Calculations on CCN* → CN* + C* on Si-terminated Mo3Si(110) with r²SCAN+rVV10//rev-vdW-DF2 (remark: not checked against measurements) yield a reaction energy E_rxn, non-interacting separate adsorbates of 1.06 eV.
Calculations on the reaction BuSH → SBu* + H* (by S-H scission, opening one of the surface's Si-O bonds; BuSH = butanethiol) on amorphous SiO2 bearing 4.1 fluorine atoms per square nanometer (simulation cell cross-section 1.45 nm²) with ωB97M-V//r²SCAN+rVV10 (remark: not checked against measurements; one patch of a glass that a learned potential made; the slab has a lower form) yield a ΔEr for forming the adsorbed products from the non-interacting reactants of -0.20 eV.
Calculations on the elementary step MoOCl2* + * → MoOCl* + Cl* on tetragonal MoSi2(112) with Si termination with rev-vdW-DF2 (remark: this method puts whole depositions too far uphill) yield a reaction energy E_rxn, non-interacting separate adsorbates of -0.75 eV.
Calculations on the reaction H* + H* → H2(g) (recombinative desorption) with one atom from each of two neighbouring top atoms that aren't dimerised (GeH-H and GeH-H) on H-terminated Si(001)-(2×1) (periodic surface cell, 2.36 nm²) with RPBE//r²SCAN+rVV10 (remark: not checked against measurements) yield an E_rxn to fully separated products of -0.37 eV, an E_rxn, adsorbed final state, no desorption of -0.38 eV and an energy of desorption of the gaseous product of 0.00 eV.
With optB88-vdW//r²SCAN+rVV10, we obtain for the reaction C4H10O3P* + H2 → BuPO3H2 + H* at a full inhibitor layer of butylphosphonic acid (bound by BuPO3H2 → PC4H10O3* + ½ H2; 5.4 per nm²) on clean (111) surface of copper (simulation cell cross-section 1.48 nm²) (remark: r2SCAN+rVV10 missed its lab check on layers' densities and losses) a ΔEr for forming the adsorbed products from the non-interacting reactants of -0.15 eV, a reaction energy including product desorption, relative to the separated reactants of 1.69 eV and an energy required to desorb the gaseous product of 1.85 eV.
With optB88-vdW//rev-vdW-DF2, we obtain for the reaction MoO2Cl2* + Al* → MoO2Cl* + AlCl* on Mo(321) (remark: this method puts whole depositions too far uphill) a reaction energy E_rxn, non-interacting separate adsorbates of -0.19 eV.
Calculations on the reaction Al(Me-amd)(CH3)* → Al(Me-amd)* + CH3* on Al-terminated RuAl(100) (Me-amd: N,N'-dimethylacetamidinate) with rev-vdW-DF2 (remark: this method puts whole depositions too far uphill) yield a reaction energy E_rxn, non-interacting separate adsorbates of 0.36 eV.
With HSE06-D3(BJ)//r²SCAN+rVV10, we obtain for the reaction AlMe3 → AlMe2* + Me* (AlMe3 = trimethylaluminium) at a full inhibitor layer of (dimethylamino)trimethylsilane (bound by SiMe3(NMe2) + H* → SiC3H9* + C2H7N; 2.7 per nm²) on amorphous Al2O3 with 7.2 OH per nm² (1.11 nm² cell) (remark: not checked against measurements; one patch of a glass that a learned potential made; the slab has a lower form) a ΔEr for forming the adsorbed products from the non-interacting reactants of 0.17 eV.